DFT results

Compound, Symmetry, System, Theory, Remark, Result
β-phase Ga₂O₃ (C2/m) doped on O sites to Cl/(Cl + O) = 1.11 at.% (6.3×10²⁰ Cl atoms/cm³), -, "periodic array of neutral dopants, site beside 3 Ga (1 of them tetrahedral), at the undoped r2SCAN lattice, no spin-orbit coupling", r²SCAN, the same calculation in HSE06 missed its lab check, "optical (conductivity) effective mass of electrons in the a direction (undoped host, RBA, same carrier density) 0.398 m0; m*_opt along b (rigid-band model of the undoped host at the same electron density) 0.391 m0; electron optical effective mass perpendicular to both a and b from the rigid bands of the pristine host at equal carrier density 0.382 m0"
Si substituting for Mo in free-standing monolayer MoSi₂N₄, -, -, rev-vdW-DF2, -, most stable charge state for E_F at midgap -1 e
the aqueous cleavage of the Si-N bond of Si(NH2)F2-N(SiH3)2 (a cluster model of silicon nitride) by HF2⁻, -, "3 further explicit waters, etchant at 1 mol/L, associative path", ωB97M-V/SMD//B3LYP-D4, this method missed its lab check, "G(INT3, adduct) − G(separated reactants) at 25 °C -41.0 kJ/mol; free energy of the H-transfer transition state TS4 relative to the isolated reactants at 25 °C -17.5 kJ/mol; G(INT4, adduct) − G(separated reactants) at 25 °C -46.1 kJ/mol; relative Gibbs free energy of TS5 (2 H transfers, 25 °C, separated reactants = 0) -11.5 kJ/mol; free energy of intermediate 5 (adduct) at 25 °C with respect to the separated reactants -42.2 kJ/mol; Gibbs free energy of TS6 (Si-N bond cleavage) relative to the separated reactants at 25 °C -27.8 kJ/mol"
low-cristobalite SiO₂ (101) facet terminated by single silanols at 4.9/nm², -, "C atom (in C2H7OSi; bonded to 3 H and Si; one of 2 alike) of the adsorbed product of the step O-SiMe2(NMe2)* + H2O → O-SiMe2(OH)* + HNMe2 (earlier: SiMe2(NMe2)2 binds at O-H and loses NMe2 as HNMe2), surface coverage 0.61 nm⁻²", HSE06 ΔSCF on r²SCAN+rVV10 geometries, "its lab check passed, but had no case like this; the product may have lower forms", "C 1s binding energy (referenced to the vacuum level of the adsorbate-free surface, calibrated to one measured line) 289.96 eV"
zincblende CdTe, F4̄3m, "substitutional zinc impurity at the cadmium site (Zn_Cd), 1 × 10²⁰ neutral defects per cubic centimeter", HSE06 (partly with r²SCAN force constants) + T-matrix and Boltzmann transport, the same calculation in r2SCAN missed its lab check; a lower structure may have been missed; this charge state may not be the stable one, mode-averaged phonon-defect scattering rate at ν = 0.5 THz 0.10 ns⁻¹; mode-averaged phonon-defect scattering rate at ν = 1 THz 5.3 ns⁻¹; mode-averaged phonon-defect scattering rate at ν = 1.5 THz 29 ns⁻¹
amorphous TiO₂ surface bearing 4.1 OH groups per nm², -, "reaction O-H* + Ru(PhEt)(Et-chd) → O-Ru(Et-chd)(PhEt·H)* (Ru(PhEt)(Et-chd) = (1-ethyl-1,4-cyclohexadiene)(ethylbenzene)ruthenium), supercell area 1.46 nm², p_gas = 10 Pa", transition-state theory on rev-vdW-DF2//r²SCAN+rVV10, this method missed its lab check on sticking probabilities; a higher saddle may lie on the way; a lower path may exist; crowded by its periodic images; one patch of a glass that a learned potential made; the saddle covers only part of the step; with estimated vibrations, log10 of the forward rate constant from the adsorbed state (s⁻¹) at 250 °C -0.1
CoSi, P2₁3, "freestanding 1.1-nm-thick (100)-oriented thin film, at 300 K, transport along the better-conducting in-plane <100> axis, 20 atomic layers thick, two Co/Si surfaces each cut 1.32 Å above the adjacent Co/Si layer", RPBE on rescaled r²SCAN geometries, not checked against measurements; functionals differ widely on its moments, width-normalised Sharvin conductance G_Sh/W 4.04 G₀/nm; ballistic electrical conductance divided by cross-section area 0.281 ×10¹⁵ S/m²; ballistic conductance per area normalized to the bulk value 3.73; conductivity relative to bulk at the same constant relaxation time 2.82; majority-spin fraction of the ballistic conductance 50 %
MoSi₂, I4/mmm, substitutional indium impurity at the molybdenum site (In_Mo), r²SCAN, -, defect relaxation volume (225-site supercell) 11.2 Å3; separation between the defect atom and its nearest Si neighbour 2.73 angstrom; Bader charge of the In defect atom 0.48 e
Zr₃Rh₅, Cmcm, "relaxed using the r2SCAN functional, b the shortest axis and a the longest", r²SCAN + SOC + Boltzmann transport with a constant mean free path, the same calculation in r2SCAN missed its lab check, Hall carrier density at 295 K from the absolute value of the average Hall coefficient 19.2 ×10²² cm⁻³; μ_H(295 K) per nm of mean free path 0.125 cm²/Vs
OH⁻ formation from TaCl(OH) by gas-phase DEA with loss of neutral TaCl, -, -, r²SCAN-D4//ωB97X-D3(BJ), "not checked against measurements; includes a large, rough spin-orbit shift; a ground state's spin is unsure", 0 K thermochemical threshold energy 4.26 eV
bare GaN(101̄0) surface, -, "recoil ejection of N from the surface, kick 50° from the outward normal at a random open azimuth to the N atom, which has 3 N-Ga bonds to the surface and is outermost, 0.99 nm² cell at 0 K, one trajectory after a recoil of 8.592 eV", r²SCAN molecular dynamics, -, kinetic energy of the nitrogen atom's motion normal to the surface at 7.93 fs into the trajectory 3.32 eV; kinetic energy of the nitrogen atom's motion normal to the surface at 15.35 fs into the trajectory 2.36 eV; kinetic energy of the nitrogen atom's motion normal to the surface at 25.76 fs into the trajectory 1.56 eV; kinetic energy of the nitrogen atom's motion normal to the surface at 36.53 fs into the trajectory 1.08 eV; kinetic energy of the nitrogen atom's motion normal to the surface at 52 fs into the trajectory 0.67 eV; kinetic energy of the nitrogen atom's motion normal to the surface at 69.11 fs into the trajectory 0.45 eV
gaseous InCl2(NEtMe), -, name: dichloro(ethylmethylamido)indium, PBE0-D3(BJ)//ωB97X-D3(BJ), not checked against measurements, vertical ionization energy 8.31 eV; EA (vertical) 0.41 eV; adiabatic electron affinity 1.81 eV; VDE of the anion 2.60 eV
Cl substituting for one Si atom at a depth of 3.3 Å in Ni/Si-terminated NiSi(010), -, lattice parameters b < a < c, r²SCAN+rVV10 on rescaled rev-vdW-DF2 geometries, the same calculation in rev-vdW-DF2 missed its lab check on pure metals, "substitution energy ΔE_sub (Cl source: HCl gas minus 0.5 H₂, Si sink: solid Si) 3.25 eV; ΔE_seg (this site minus the equivalent site at 5.0 Å depth) 0.01 eV"
oxygen vacancy in amorphous In–Ga–O (In:Ga = 1:5), -, "180-atom cell, configuration 3", HSE, a learned potential made the glass; not checked against measurements; corrected for the glass's own relaxation, "long-range migration barrier from the lowest-energy site, charge state +2 1.81 eV"
TiN, Fm3̄m, "random vacancies on the Ti sublattice, concentration 12% on the titanium sublattice, 5.8 per 100 sites overall", r²SCAN on PBEsol geometries, -, Fermi-level DOS per atom 0.29 states/(eV atom)
HfN, Fm3̄m, "random substitution of nitrogen by hydrogen, 2.9 defects per 100 lattice sites, i.e. 6% of the N sublattice, static lattice, directionally averaged", r²SCAN + Kubo-Greenwood on PBEsol geometries, not checked against measurements, electrical resistivity in the T → 0 limit 29.1 uOhm cm; specific residual resistivity of the defects ρ_0/c 10 μΩ cm per % of sites
diamond cubic Si, Fd-3m, "Pt on Si's site next to interstitial C, charge +1, spin 1/2, about Cs symmetry, nucleus: C with 3 Si at 1.81 to 1.84 Å, part of the defect and with the most spin", r²SCAN on HSE06 geometries, in a test radical the isotropic part was over 25% off the all-electron value, isotropic ¹³C hyperfine coupling constant 102 MHz; b(¹³C) (where A∥ = a + 2b) 49.9 MHz
gaseous GaMe(O2CH), -, name: (formato)(methyl)gallium, ωB97M-V without VV10//ωB97X-D3(BJ), -, μ 0.47 D
otherwise hydrogen-covered (110) surface of silicon, -, "reaction Si2H5* + H* → SiH2* + SiH4(g) (elimination from an adsorbed fragment; the group's SiH3 leaves with the other site's H, and its Si atom bonds to that site) at two bonded surface atoms (Ge-Si2H5 and Ge-H), A_cell = 1.25 nm²", RPBE//r²SCAN+rVV10, not checked against measurements; a lower path may exist, barrier height ΔE‡ 2.54 eV; E(TS) − E(adsorbed products) 1.27 eV
near-interface C dangling bond with three Si back-bonds at SiO₂/4H-SiC(112̄0), -, "0.9 Å deep in the 4H-SiC, measured from interface 2", HISS, one site in one model; shallow levels aren't counted, stable charge state at the VBM of 4H-SiC 0.00 e; most stable charge state when E_F lies at the CBM of 4H-SiC -1 e
the gas-phase ligand exchange MoBr4 + AlH3 → MoHBr3 + AlH2Br, -, -, CCSD(T)//ωB97X-D3(BJ), not checked against measurements, enthalpy of reaction at 298 K -45.5 kJ/mol
an isolated pair of neutral Cu and Ba atoms, -, "lowest electronic state found, head-on collision, by centre-of-mass energy", scalar-relativistic r²SCAN, not checked against measurements, minimum internuclear distance at a collision energy of 1 eV 1.957 angstrom; minimum internuclear distance at a collision energy of 3 eV 1.821 angstrom; minimum internuclear distance at a collision energy of 10 eV 1.602 angstrom; minimum internuclear distance at a collision energy of 30 eV 1.366 angstrom; minimum internuclear distance at a collision energy of 100 eV 1.097 angstrom; minimum internuclear distance at a collision energy of 300 eV 0.873 angstrom
the gas-phase ligand exchange Al(C2H5)3 + AlH3 → AlH(C2H5)2 + AlH2(C2H5), -, -, ωB97X-D3(BJ), -, reacting Al-C bond length in reactant 1 1.96 angstrom; Mayer's bond order for the reacting aluminum-carbon bond in the first-listed reactant 1.03; Hirshfeld atomic charge on aluminum in reactant 1 0.57 e; internuclear distance of the reacting Al–H bond in the second reactant 1.59 angstrom; MBO of the reacting Al–H bond in reactant 2 0.95; Hirshfeld partial charge on the Al atom of the second reactant 0.49 e
"amorphous Si₃N₄ film surface with NH₂ and NH site densities of 4.3 and 4.3 nm⁻², respectively", -, "reaction RuO4 → RuO4* (in which the surface's Si-N bond parts), in-plane cell area 1.16 nm²", optB88-vdW//r²SCAN+rVV10, r2SCAN+rVV10 missed its lab check on barriers; an unconfirmed saddle; its edge-sharing tetrahedra may be unusually reactive; one patch of a glass that a learned potential made; the slab has a lower form, apparent activation energy relative to the separated reactants 0.19 eV